Computed values

Calculations on the (011) face of SnGaAg$_{2}$Ba (Imm2) (terminated by a half layer of Ba over Ag and, on the other side, terminated by a half layer of Ba over Sn) with r2SCAN meta-GGA yield a mean specific surface energy of 0.79 J/m^2 and a mean tensile surface stress averaged over in-plane directions of 0.7 N/m.

Calculations on the (100) face of Al$_{4}$SrO$_{7}$ (Pmn2$_{1}$) (terminated by SrO over Al and, on the other side, terminated by Al over 2 O) with r2SCAN meta-GGA yield a mean specific surface energy of 1.38 J/m^2, a position of filled surface states above the valence band edge of 1.20 eV and a mean tensile surface stress averaged over in-plane directions of -0.7 N/m.